Task: estimate the r2SCAN+rVV10 result for tetragonal Li2ZnCl4 (lithium tetrachlorozincate) (space group I-42m).
Answer: piezoelectric d coefficient for hydrostatic loading 0.0 pC/N, max. piezoelectric shear coefficient d_shear 23.8 pC/N and highest piezoelectric coupling k² for thickness-shear vibration 8.8 %

Task: estimate the DFT-r2SCAN result for rhombohedral Zr3GeO7 (space group R3m).
Answer: piezoelectric d coefficient for hydrostatic loading 4.7 pC/N, algebraically smallest principal piezoelectric strain constant under a polar-axis field -2.7 pC/N, max. piezoelectric shear coefficient d_shear 17.6 pC/N and highest piezoelectric coupling k² for thickness-shear vibration 9.3 %